Simulation summary

According to LDA + Kubo-Greenwood on PBEsol geometries, a random distribution of aluminum vacancies in Al2Sc [No. 227] (c = 5.9/100 per lattice site, or 9% relative to Al sites only, static ions, directional average) has an electrical resistivity in the T → 0 limit of 81.6 uOhm cm and a residual resistivity per unit defect concentration of 14 μΩ cm per % of sites.
At the LAK on r2SCAN geometries level, an In atom (bonded to 6 O; 3.63 Å from the defect) at interstitial H (charge -1; as H on metal; nearest metals Zn at 2.0 Å, In at 2.0 Å, Zn at 2.0 Å, Zn at 2.3 Å and Zn at 3.1 Å) in amorphous In-Zn oxide (In:Zn = 2:1) (remark: such values missed their lab check, which had only other elements; a learned potential made the glass; it may ionize in a larger cell; usually not the lowest form at this charge) shows a ¹¹⁵In quadrupole coupling C_Q (eQV_zz/h) of -284 MHz.
According to r²SCAN, Sb-doped diamond (Fd-3m) with [Sb] = 1.4×10²¹ cm⁻³ (0.781 at.% on C sites) (periodic neutral impurities, r2SCAN lattice of the undoped host, spin-orbit coupling neglected) (remark: the same calculation in HSE06 missed its lab check) has a rigid-band electron optical effective mass of the undoped host at equal carrier density of 0.410 m0 and a rigid-band unscreened plasma energy of the pristine host at equal electron density of 2.16 eV.
At the r2SCAN+rVV10 level, one Pb atom on free-standing pristine monolayer 1H-MoSe2 (where it lands, in a periodic sheet of 81 atoms) shows a top filled electronic level, measured from the vacuum level on the side where the atom sits of -4.47 eV and a lowest unoccupied molecular orbital (LUMO) energy with respect to the vacuum on the atom's side of the sheet of -3.87 eV.
According to HSE, the Mg_{Si} defect in 3C-SiC [No. 216] (3C polytype, charge 0, spin 1, about C3v symmetry, nucleus: Si with 4 C at 1.89 Å, 3.43 Å from the atom with the most spin, mean of 3 alike) (remark: the isotropic part lacks core polarization) has a ²⁹Si Fermi contact term of 1.91 MHz and an anisotropic HF interaction constant b for ²⁹Si (defined by A∥ = a + 2b) of -0.14 MHz.
According to binary-encounter-Bethe (BEB) theory on G0W0 levels//ωB97X-D3(BJ), gaseous WEtCl5 (name: pentachloro(ethyl)tungsten) (remark: not checked against measurements) has an electron-impact ionisation rate coefficient for Maxwellian electrons at kT = 2 eV of 5.9e-16 m³/s, an electron-impact ionisation rate coefficient for Maxwellian electrons at kT = 3 eV of 5.5e-15 m³/s, an electron-impact ionisation rate coefficient for Maxwellian electrons at kT = 5 eV of 3.9e-14 m³/s and an electron-impact ionisation rate coefficient for Maxwellian electrons at kT = 10 eV of 2e-13 m³/s.
According to RPBE//r2SCAN+rVV10, the etch reaction SnF4(s) + 4 H2O(g) → Sn(OH)4(g) + 4 HF(g) of bulk solid phase of SnF4 [I4/mmm] (remark: only r2SCAN+rVV10 has a lab check's verdict) has an energy change of the overall reaction per etched atom of 1.47 eV.
At the r2SCAN on HSE06 geometries level, the Sc_{Hf}–Al_{Hf} pair in monoclinic HfO2 [No. 14] (charge -1, spin 1/2, about C1 symmetry, nucleus: Hf with 7 O at 2.07 to 2.22 Å, 3.14 Å from the atom with the most spin) (remark: this charge is never the stable one) shows a ∫(ρ↑ − ρ↓) dV over the atom's Voronoi cell of -0.004 electrons.
According to r2SCAN+rVV10, a gain peak (mostly the antisymmetric deformation of CH3 bonded to N) in the infrared difference spectrum (after less before, reacting groups only, field normal to the surface, 20 cm-1 line width) of the step La-O-H* + Hf(NMe2)4 → La-O-Hf(NMe2)3* + HNMe2 (earlier: LaCp3 binds at O-H and loses Cp as CpH, then H2O replaces the grafted group's Cp with OH, releasing CpH (twice)) on α-cristobalite SiO2(101) with 4.9 single silanols per nm² (1.6 nm² cell) (remark: such values missed their lab check in r2SCAN+rVV10; other bonds also changed, which the equation doesn't show; the product may have lower forms) has a harmonic vibrational wavenumber ν̃ of 1469 1/cm.
According to r²SCAN, HfSi2 [Cmcm] (C49 structure, axes c < a < b, in tension along [100], other stresses relaxed) (remark: past the first instability in r2SCAN) has a minimum eigenvalue of the acoustic tensor at 12.5% tensile strain of 30.7 GPa and a minimum eigenvalue of the acoustic tensor at 20% tensile strain of -31.1 GPa.
At the RPBE//rev-vdW-DF2 level, the reaction Ni(acac)2(g) + 8 H2O2(g) → Ni(s) + 10 CO2(g) + 15 H2(g) (acac: acetylacetonate) (remark: this method missed its lab check, putting depositions too far uphill) shows an electronic contribution to the reaction energy of -20.60 eV, a free energy of reaction, ΔGr, at 200 °C and a partial pressure of 1 bar for each gas of -32.68 eV, a free energy of reaction, ΔGr, at 300 °C and a partial pressure of 1 bar for each gas of -34.58 eV and a free energy of reaction, ΔGr, at 400 °C and a partial pressure of 1 bar for each gas of -36.50 eV.
According to HSE, a vanadium substitutional on Al in alpha-Al2O3 [No. 167] (μ_tot(q = 0) = 2 μB, μ_tot(q = -1) = 3 μB) (remark: such values missed their lab check) has an E(q = 0, Req of q = -1) − E(q = 0, Req of q = 0) of 1.16 eV, a Huang–Rhys factor for lattice relaxation after the charge-state change -1 → 0, evaluated in charge state 0 of 13, an effective vibrational energy ħΩ of the charge 0 state along the 0/-1 configuration coordinate of 84 meV, an E(q = -1, Req of q = 0) − E(q = -1, Req of q = -1) of 1.16 eV, a Huang–Rhys factor for lattice relaxation after the charge-state change 0 → -1, evaluated in charge state -1 of 13 and an effective vibrational energy ħΩ of the charge -1 state along the 0/-1 configuration coordinate of 82 meV.
According to r²SCAN, a Zn atom (bonded to 4 O; 3.31 Å from the defect) at an O vacancy (charge 0; the missing O was bonded to 1 In and 2 Zn; nearest metals Zn at 1.6 Å, Zn at 1.6 Å, In at 2.1 Å, Zn at 2.8 Å and In at 3.0 Å) in amorphous InGaZnO_x (In/Ga/Zn molar ratio 1/1/2) (remark: not checked against measurements; a learned potential made the glass; with the core hole its sign may differ) has an initial-state ΔBE(Zn 1s) vs. the Zn mean in the defect-free film of -0.11 eV and a Zn 1s BE shift (initial state only, same atom, defective minus pristine) of 0.06 eV.
According to rev-vdW-DF2, CH3CH2O adsorbed on Mo(110) precovered with 2.9 (CH3)3CN per nm² (1.75 nm² cell) has a net adsorbate charge (Bader partitioning of the electron density) of -0.64 e, a ΔΦ_ads of -0.19 eV and a wavenumber of the stiffest harmonic adsorbate mode of 3019 1/cm.
At the rev-vdW-DF2 level, SiHCl3 on nickel-terminated δ-Ni2Si(100) (axes b < a < c) with a pre-existing PF3 coverage of 2.9 per nm² (lateral cell area: 1.05 nm²) (remark: this method missed its lab check on clean surfaces; the layer rearranges into a higher form than its reference, and a lower one may exist; an adsorbed state may be short-lived; it may split as it lands) shows an adsorption energy (negative values indicate binding) of -1.23 eV and an adsorption energy relative to that on the clean surface (positive = destabilized) of 0.34 eV.
According to rev-vdW-DF2, an ordered monolayer of the phosphonic acid C4H11O3P (R-PO(OH)2 → RPO3H* + H*, R = butyl, H* on a surface anion) on clean (10-10) facet of GaN (2.43 × 10¹⁴ molecules/cm², 2 per cell) (remark: this kind of calculation missed its lab check; such changes were mostly too negative; protons moved, so the layer isn't quite the equation's product) has a work function change upon coating (vacuum level shift, no band bending) of 0.50 eV.
At the PBEsol on HSE06 geometries level, Sb on N's site in wurtzite AlN [P63mc] (charge +3, spin 3/2, about C3v symmetry, nucleus: Al with 3 N at 1.82 to 1.83 Å and 1 Sb at 2.55 Å, 2.55 Å from the atom with the most spin, mean of 3 alike) (remark: the ground state is unsure) shows a quadrupole coupling constant CQ(²⁷Al) of 20.7 MHz and a ∫(ρ↑ − ρ↓) dV over the atom's Voronoi cell of 0.116 electrons.
At the r2SCAN+rVV10 level, I41/amd TiO2 (anatase) as a freestanding (110) slab 12 cation layers thick (25 Å² surface cell, 1 HF added to each of the top and bottom faces) (remark: the same calculation in HSE06 missed its lab check; sensitive to the arrangement of H; the k-mesh can miss a band edge) shows a mean bulk-based ionization potential (IP) of the top and bottom surfaces of 9.21 eV.
According to r²SCAN, Ar trapped at a vacancy of Mo in Mo3Al [Pm-3n] (Ar next to 6 Mo and 4 Al) (remark: rough, from a coarse k-mesh) has a relaxation volume of 7.3 Å³.
At the r²SCAN level, O interstitial in an amorphous Ga-Zn mixed oxide (Ga:Zn = 1:2 by moles of metal) (where the defect of charge 0 is a peroxide species, first O coordinated to Ga at 1.89 Å and Zn at 1.98 Å, second to Zn at 1.96 and 1.98 Å) (remark: a learned potential made the glass; not checked against measurements, and a related check on crystals missed; the RPA puts such levels lower in energy; one site in one model; includes a lasting rearrangement of the glass) shows a (0/-2) transition level below the conduction band of 1.31 eV.
According to r²SCAN, the N_{i} defect in WO3 [No. 14] has a nearest-neighbor N-O distance (charge state +5) of 1.24 Å.
At the RPBE//rev-vdW-DF2 level, the reaction Ta(CH3)2(NH)Cl2* + H* → Ta(CH3)(NH)Cl2* + CH4* on N-terminated ε-TaN(10-11) (remark: a lower path, on which other bonds change too, may exist; the barrier may be far too high, as the path may not begin at the reactant's lowest pose) shows a ΔE‡ from the separately adsorbed reactants of 2.00 eV.
At the PBEsol on r2SCAN+rVV10 geometries level, a shorted metal-ferroelectric-metal structure of Pca2_1 Hf0.5Zr0.5O2(111) with Ru(0001) as top and bottom electrodes (6 cation planes thick, ordered alloy, hcp Ru strained to fit the film, abrupt single-domain model, polarization counted from cubic fluorite, with Ge in place of all the outermost cations at its top interface) (remark: not checked against measurements) shows an interface-averaged electron Schottky barrier in the up-polarized state minus that in the down-polarized state of -0.17 eV and an energy asymmetry between the polar states, E(Pup) − E(P_down) of -0.40 J m⁻².
According to r2SCAN+rVV10, the reaction Zr-O + HBr → Zr-Br + H-O of one molecule with one Zr-O bond in amorphous ZrO2 (at one 2.01 Å bond picked for a low product, with the attacked Zr bonded to 7 O, and the leaving O to 2 Zr at an angle of 146° to the bond) (remark: a learned potential made the glass; other bonds change too; the molecule falls apart with no barrier; the attacked bond doesn't fully break) has a change in zero-point energy on reaction (from the free molecule and the empty glass) of 0.18 eV.